Simulation summary

## Hf₃MgN₄ [Pm3̄m], wavelength: 633, thickness: 10
DFT (PBEsol) results
CIELAB a*: -8
CIE b*: 67
C*ab: 68
flat-surface absorptance averaged over the solar spectrum: 36 %
visible light transmission (VLT) at 10 nm film thickness: 73 %
bandwidth of hyperbolic dispersion: 0.00 eV

## Hf₃N₄Sr [P6₃/mmc], wavelength: 633, thickness: 10
DFT (PBEsol) results
CIELAB a*: 36
CIE b*: 40
C*ab: 54
flat-surface absorptance averaged over the solar spectrum: 40 %
visible light transmission (VLT) at 10 nm film thickness: 82 %
bandwidth of hyperbolic dispersion: 0.08 eV

## 2H-tantalum(IV) selenide [P6₃/mmc], wavelength: 775, thickness: 10
r2SCAN meta-GGA results
CIELAB a*: -4
CIE b*: -5
C*ab: 7
flat-surface absorptance averaged over the solar spectrum: 70 %
visible light transmission (VLT) at 10 nm film thickness: 65 %
bandwidth of hyperbolic dispersion: 0.47 eV

## Nb₃O₁₀Sr₄ [Pbca], wavelength: 633, thickness: 10
r2SCAN meta-GGA results
CIELAB a*: 63
CIE b*: 19
C*ab: 66
flat-surface absorptance averaged over the solar spectrum: 43 %
visible light transmission (VLT) at 10 nm film thickness: 95 %
bandwidth of hyperbolic dispersion: 0.20 eV